Computed values

Within mBEEF, ZnWN2 (P63mc) (at 10 GPa) is found to have a DOS near EF (about ±0.2 eV) of 0.021 states/eV per atom.
Within r²SCAN, Co3Ni4 (I4/mmm, No. 139) (+2.4% uniaxial strain along [001]) is found to have a DOS near EF (about ±0.2 eV) of 0.933 states/eV per atom, a DOS spin polarization near EF of -72.80 % and a largest single-site spin moment (m_max) of 1.928 μ_B.
Within rMS-RPBEl, GdC2 (C2/c, No. 15) is found to have a DOS near EF (about ±0.2 eV) of 0.278 states/eV per atom, a DOS spin polarization near EF of -14.38 % and a largest single-site spin moment (m_max) of 6.805 μ_B.
Within HSE06, Zr2CoNiSb2 (P-4m2, No. 115) is found to have a DOS near EF (about ±0.2 eV) of 0.302 states/eV per atom.
Within MS2, ZrCuSiP (P4/nmm, No. 129) is found to have a DOS near EF (about ±0.2 eV) of 0.157 states/eV per atom.
Within SCAN+rVV10, Ba2CuO3 (Immm, No. 71) (-2.4% uniaxial strain along [010]) is found to have a DOS near EF (about ±0.2 eV) of 0.116 states/eV per atom.
Within LDA, Ti2RuCoSb2 (R3m, No. 160) is found to have a DOS near EF (about ±0.2 eV) of 0.946 states/eV per atom.
Mg2Pt2ZnIn (P-4m2, No. 115) (at 2 GPa) was studied in r²SCAN, where its DOS near EF (about ±0.2 eV) equals 0.392 states/eV per atom.
body-centered cubic V (+1.5% uniaxial strain along [111]) was studied in r²SCAN, where its DOS near EF (about ±0.2 eV) equals 1.702 states/eV per atom, its average band velocity magnitude at EF equals 4.075 10⁵ m/s, its strain energy Es equals 0.506 meV/atom and its σ (uniaxial, tension positive) equals 0.897 GPa.
MnNi6Ga (P4/mmm, No. 123) (-0.8% uniaxial strain along [001]) was studied in LAK, where its DOS near EF (about ±0.2 eV) equals 0.422 states/eV per atom, its DOS spin polarization near EF equals -26.90 % and its largest single-site spin moment (m_max) equals 3.715 μ_B.
LaPdSi2 (Cmcm) (+0.75% biaxial strain in the (001) plane) was studied in r²SCAN, where its DOS near EF (about ±0.2 eV) equals 0.375 states/eV per atom, its strain energy Es equals 1.226 meV/atom and its avg. in-plane stress (+ = tension) equals 1.335 GPa.
ordered In0.75Al0.25Sb (P4/mmm, No. 123) was studied in HSE06 (remark: doubtful), where its DOS near EF (about ±0.2 eV) equals 0.462 states/eV per atom.
Ta2Mo3 (C2/m, No. 12) was studied in rev-vdW-DF2, where its DOS near EF (about ±0.2 eV) equals 0.555 states/eV per atom.
Pt2Ir3Al5 (P4/mmm) (on the lattice of Pt2Ni3Al5) was studied in mBEEF, where its DOS near EF (about ±0.2 eV) equals 0.377 states/eV per atom.
HoSeH (P-6m2) was studied in BEEF-vdW (remark: not the ground state), where its DOS near EF (about ±0.2 eV) equals 1.872 states/eV per atom, its average band velocity magnitude at EF equals 0.588 10⁵ m/s, its DOS spin polarization near EF equals -89.19 % and its largest single-site spin moment (m_max) equals 3.680 μ_B.
Within r²SCAN, Cu2SnSb (P-6m2, No. 187) (on the lattice of Ni2SnSb) is found to have a DOS near EF (about ±0.2 eV) of 0.333 states/eV per atom.
Within LAK, TaW3 (Immm, No. 71) (+3% biaxial strain in the (100) plane) is found to have a DOS near EF (about ±0.2 eV) of 0.391 states/eV per atom and an average band velocity magnitude at EF of 6.896 10⁵ m/s.
Within BEEF-vdW, Rh5Co (P-3m1, No. 164) (+1% biaxial strain in the (0001) plane, other dimensions held) is found to have a DOS near EF (about ±0.2 eV) of 1.339 states/eV per atom, a DOS spin polarization near EF of -8.97 % and a largest single-site spin moment (m_max) of 1.772 μ_B.
ZnP2 (R3m, No. 160) was studied in rSCAN, where its DOS near EF (about ±0.2 eV) equals 0.302 states/eV per atom and its average band velocity magnitude at EF equals 9.839 10⁵ m/s.
AlGa4Sb3As2 (R3m) was studied in r2SCAN-L, where its DOS near EF (about ±0.2 eV) equals 0.029 states/eV per atom.
Within PBEsol, Ba2NiPtSe6 (P-3m1, No. 164) is found to have a DOS near EF (about ±0.2 eV) of 0.425 states/eV per atom.
rock-salt InP (Fm-3m, No. 225) (+0.8% uniaxial strain along [110]) was studied in PBEsol+SOC, where its DOS near EF (about ±0.2 eV) equals 0.545 states/eV per atom and its average band velocity magnitude at EF equals 7.333 10⁵ m/s.
MgTi2C (R-3m) was studied in MS0, where its DOS near EF (about ±0.2 eV) equals 0.522 states/eV per atom and its average band velocity magnitude at EF equals 3.029 10⁵ m/s.
MgZrPdIn (F-43m, No. 216) was studied in vdW-DF-cx, where its DOS near EF (about ±0.2 eV) equals 0.447 states/eV per atom and its average band velocity magnitude at EF equals 5.154 10⁵ m/s.